We ran SevenNet-l3i5 (machine-learned potential) on Rb₂TiBr₅ in No. 123 and found that its shear modulus (Hill average) is 2.80 GPa, its Young's modulus (Hill average) is 7.66 GPa, its elastic constant C11 is 17.77 GPa, its elastic constant C12 is 2.09 GPa, its elastic constant C13 is 5.39 GPa and its elastic constant C33 is 31.15 GPa. When Ba₂IrPdO₆ in No. 225 is calculated with CHGNet 0.3.0 (machine-learned potential), the shear modulus (Hill average) is 16.95 GPa, the Young's modulus (Hill average) is 48.24 GPa, the elastic constant C11 is 115.4 GPa, the elastic constant C12 is 99.00 GPa, the elastic constant C44 is 27.45 GPa and the Poisson's ratio (Hill average) is 0.423. When YGaO₃ in No. 99 is calculated with rev-vdW-DF2, the shear modulus (Hill average) is 28.35 GPa, the Young's modulus (Hill average) is 78.69 GPa, the elastic constant C11 is 234.9 GPa, the elastic constant C12 is 120.4 GPa and the elastic constant C13 is 64.85 GPa. When GdInSe2 in R-3m is calculated with MACE-MPA-0 (machine-learned potential), the shear modulus (Hill average) is 20.36 GPa, the Young's modulus (Hill average) is 50.08 GPa, the elastic constant C11 is 62.60 GPa, the elastic constant C12 is 12.06 GPa, the elastic constant C13 is 18.04 GPa and the elastic constant C33 is 56.53 GPa. We ran PET-OMAD-S (machine-learned potential) on NbTa₂Ge₂Si₄ in No. 42 and found that its shear modulus (Hill average) is 102.3 GPa, its Young's modulus (Hill average) is 253.5 GPa, its Poisson's ratio (Hill average) is 0.238, its longitudinal speed of sound in a polycrystal is 5.818 km/s, its transverse speed of sound in a polycrystal is 3.409 km/s and its elastic Debye temperature is 457.0 K. We ran PET-OMAD-S (machine-learned potential) on AgZnAlSe₃ in No. 8 (Cm configuration, 57% heteroatomic pairs) and found that its shear modulus (Hill average) is 20.32 GPa, its Young's modulus (Hill average) is 54.64 GPa, its highest zone-centre vibration of the computed cell is 369.9 cm⁻¹, its energy relative to the Cm order with 71% unlike pairs is 10.09 meV/atom, its Poisson's ratio (Hill average) is 0.344 and its longitudinal speed of sound in a polycrystal is 4.086 km/s. When Zr₂IrCo₃Si₄ in No. 115 is calculated with PET-OMat-S (machine-learned potential), the shear modulus (Hill average) is 77.84 GPa, the Young's modulus (Hill average) is 204.8 GPa, the elastic constant C11 is 280.4 GPa, the elastic constant C12 is 130.8 GPa, the elastic constant C13 is 139.2 GPa and the elastic constant C33 is 286.1 GPa. When Pd3NiSn2Sb6 in R-3 is calculated with MACE-MPA-0 (machine-learned potential), the shear modulus (Hill average) is 20.31 GPa, the Young's modulus (Hill average) is 56.07 GPa, the elastic constant C11 is 100.8 GPa, the elastic constant C12 is 63.48 GPa, the elastic constant C13 is 65.90 GPa and the elastic constant C33 is 113.9 GPa. We ran PET-OMat-S (machine-learned potential) on ordered Ta₀.₅Nb₀.₅CrMo in No. 44 and found that its shear modulus (Hill average) is 57.22 GPa, its Young's modulus (Hill average) is 158.0 GPa, its Poisson's ratio (Hill average) is 0.381, its longitudinal speed of sound in a polycrystal is 5.420 km/s, its transverse speed of sound in a polycrystal is 2.379 km/s and its elastic Debye temperature is 320.1 K. When ordered Nb₀.₇₅Ta₀.₂₅Mo in No. 123 is calculated with MACE-MPA-0 (machine-learned potential), the shear modulus (Hill average) is 73.72 GPa, the Young's modulus (Hill average) is 202.0 GPa, the elastic constant C11 is 470.4 GPa, the elastic constant C12 is 152.6 GPa, the elastic constant C13 is 153.9 GPa and the elastic constant C33 is 472.8 GPa. When HCl in Pnma (at 1.5 GPa) is calculated with rev-vdW-DF2, the shear modulus (Hill average) is 8.93 GPa, the Young's modulus (Hill average) is 22.41 GPa and the Poisson's ratio (Hill average) is 0.255. We ran PET-OMat-S (machine-learned potential) on ZrPdSi in No. 189 and found that its shear modulus (Hill average) is 69.94 GPa, its Young's modulus (Hill average) is 181.7 GPa, its energy relative to the Pnma structure is 42.89 meV/atom, its Poisson's ratio (Hill average) is 0.299, its longitudinal speed of sound in a polycrystal is 5.702 km/s and its transverse speed of sound in a polycrystal is 3.054 km/s. We ran PBEsol on KTlBr₂ in No. 166 (using the KTlI₂ cell parameters) and found that its shear modulus (Hill average) is 5.01 GPa, its Young's modulus (Hill average) is 11.95 GPa, its elastic constant C11 is 13.10 GPa, its elastic constant C12 is 3.06 GPa and its elastic constant C13 is 3.09 GPa. We ran MACE-MPA-0 (machine-learned potential) on Mn₃Ni in No. 115 and found that its shear modulus (Hill average) is 105.1 GPa, its Young's modulus (Hill average) is 242.1 GPa, its highest zone-centre vibration of the computed cell is 255.0 cm⁻¹, its Poisson's ratio (Hill average) is 0.152, its longitudinal speed of sound in a polycrystal is 5.594 km/s and its transverse speed of sound in a polycrystal is 3.585 km/s. We ran MACE-MPA-0 (machine-learned potential) on Sc₈Si in No. 139 and found that its shear modulus (Hill average) is 31.64 GPa, its Young's modulus (Hill average) is 80.74 GPa, its elastic constant C11 is 98.95 GPa, its elastic constant C12 is 17.47 GPa, its elastic constant C13 is 57.74 GPa and its elastic constant C33 is 93.29 GPa. When YPdAs₂ in No. 129 is calculated with PET-OMat-S (machine-learned potential), the shear modulus (Hill average) is 40.81 GPa, the Young's modulus (Hill average) is 105.7 GPa, the elastic constant C11 is 131.2 GPa, the elastic constant C12 is 55.93 GPa, the elastic constant C13 is 70.12 GPa and the elastic constant C33 is 117.1 GPa. We ran EAM (force field) on Fe₂PtPdNi₄ in No. 123 and found that its shear modulus (Hill average) is 56.17 GPa, its Young's modulus (Hill average) is 151.2 GPa, its elastic constant C11 is 202.8 GPa, its elastic constant C12 is 149.8 GPa, its elastic constant C13 is 143.2 GPa and its elastic constant C33 is 193.5 GPa. We ran BEEF-vdW on LiBa2O6I in Fm-3m and found that its shear modulus (Hill average) is 41.61 GPa, its Young's modulus (Hill average) is 105.7 GPa, its elastic constant C11 is 105.6 GPa, its elastic constant C12 is 61.93 GPa and its elastic constant C44 is 64.00 GPa. When ZrCoZn₅ in No. 123 is calculated with MACE-MPA-0 (machine-learned potential), the shear modulus (Hill average) is 44.99 GPa, the Young's modulus (Hill average) is 116.7 GPa, the elastic constant C11 is 154.7 GPa, the elastic constant C12 is 49.25 GPa, the elastic constant C13 is 82.26 GPa and the elastic constant C33 is 127.5 GPa. We ran SevenNet-0+D3(BJ) (machine-learned potential) on CuAgSbO3 in Pc and found that its shear modulus (Hill average) is 20.57 GPa, its Young's modulus (Hill average) is 56.03 GPa, its Poisson's ratio (Hill average) is 0.362, its longitudinal speed of sound in a polycrystal is 3.602 km/s, its transverse speed of sound in a polycrystal is 1.676 km/s and its elastic Debye temperature is 239.6 K. We ran MACE-MPA-0 (machine-learned potential) on TiTaWCo in No. 216 and found that its shear modulus (Hill average) is 77.28 GPa, its Young's modulus (Hill average) is 207.1 GPa, its elastic constant C11 is 341.6 GPa, its elastic constant C12 is 152.7 GPa, its elastic constant C44 is 67.55 GPa and its Poisson's ratio (Hill average) is 0.340. When Co3IrGe4 in C2/m is calculated with SevenNet-0 (machine-learned potential), the shear modulus (Hill average) is 29.91 GPa, the Young's modulus (Hill average) is 82.72 GPa, the Poisson's ratio (Hill average) is 0.383, the longitudinal speed of sound in a polycrystal is 4.010 km/s, the transverse speed of sound in a polycrystal is 1.747 km/s and the elastic Debye temperature is 243.9 K. When AsNiO₃ in No. 62 is calculated with PET-OMat-S (machine-learned potential) (remark: not the ground state), the shear modulus (Hill average) is 41.43 GPa, the Young's modulus (Hill average) is 109.7 GPa, the Poisson's ratio (Hill average) is 0.324, the longitudinal speed of sound in a polycrystal is 5.384 km/s, the transverse speed of sound in a polycrystal is 2.748 km/s and the elastic Debye temperature is 412.2 K. When ZrTi₂Pt in No. 40 is calculated with MACE-MPA-0 (machine-learned potential), the shear modulus (Hill average) is 45.03 GPa, the Young's modulus (Hill average) is 123.6 GPa, the Poisson's ratio (Hill average) is 0.372, the longitudinal speed of sound in a polycrystal is 4.943 km/s, the transverse speed of sound in a polycrystal is 2.230 km/s and the elastic Debye temperature is 288.3 K. We ran MACE-MPA-0 (machine-learned potential) on CuAgAl₂S₂Te₂ in No. 5 (P1 configuration, 50% heteroatomic pairs) and found that its shear modulus (Hill average) is 16.49 GPa, its Young's modulus (Hill average) is 44.50 GPa, its highest zone-centre vibration of the computed cell is 362.2 cm⁻¹, its energy relative to the P1 order with 67% unlike pairs is 17.05 meV/atom, its Poisson's ratio (Hill average) is 0.349 and its longitudinal speed of sound in a polycrystal is 3.942 km/s. We ran SevenNet-0 (machine-learned potential) on MgHg2Se3 in Cc and found that its shear modulus (Hill average) is 12.33 GPa, its Young's modulus (Hill average) is 33.76 GPa, its Poisson's ratio (Hill average) is 0.369, its longitudinal speed of sound in a polycrystal is 3.098 km/s, its transverse speed of sound in a polycrystal is 1.411 km/s and its elastic Debye temperature is 153.1 K. When ordered Co₂Si₀.₅Ge₀.₅ in No. 26 (using the Ru₄SiGe cell parameters) is calculated with MACE-MPA-0 (machine-learned potential), the shear modulus (Hill average) is 32.05 GPa, the Young's modulus (Hill average) is 80.77 GPa, the Poisson's ratio (Hill average) is 0.260, the longitudinal speed of sound in a polycrystal is 3.801 km/s, the transverse speed of sound in a polycrystal is 2.165 km/s and the elastic Debye temperature is 300.0 K. When Lu₄P₃Bi in No. 221 is calculated with SOGGA11, the shear modulus (Hill average) is 54.15 GPa, the Young's modulus (Hill average) is 131.8 GPa, the elastic constant C11 is 187.8 GPa, the elastic constant C12 is 22.58 GPa, the elastic constant C44 is 40.55 GPa and the Poisson's ratio (Hill average) is 0.217. We ran EAM (force field) on Fe₂Pt₃Pd₇ in No. 12 (using the Fe₂Pt₃Ni₇ cell parameters) and found that its shear modulus (Hill average) is 85.59 GPa, its Young's modulus (Hill average) is 242.6 GPa, its Poisson's ratio (Hill average) is 0.417, its longitudinal speed of sound in a polycrystal is 5.904 km/s, its transverse speed of sound in a polycrystal is 2.224 km/s and its elastic Debye temperature is 332.6 K. We ran PET-OMat-S (machine-learned potential) on Sr₂NiPt₃Si₄ in No. 115 and found that its shear modulus (Hill average) is 35.15 GPa, its Young's modulus (Hill average) is 95.35 GPa, its elastic constant C11 is 163.5 GPa, its elastic constant C12 is 65.40 GPa, its elastic constant C13 is 98.07 GPa and its elastic constant C33 is 148.4 GPa. When Ca₂RhZnO₆ in No. 12 is calculated with PET-OMat-S (machine-learned potential), the shear modulus (Hill average) is 38.86 GPa, the Young's modulus (Hill average) is 105.8 GPa, the Poisson's ratio (Hill average) is 0.361, the longitudinal speed of sound in a polycrystal is 6.107 km/s, the transverse speed of sound in a polycrystal is 2.847 km/s and the elastic Debye temperature is 417.7 K. When CrNi₃S₄ in No. 215 is calculated with PET-OMat-S (machine-learned potential), the shear modulus (Hill average) is 26.88 GPa, the Young's modulus (Hill average) is 70.39 GPa, the elastic constant C11 is 121.0 GPa, the elastic constant C12 is 31.84 GPa, the elastic constant C44 is 18.91 GPa and the Poisson's ratio (Hill average) is 0.309.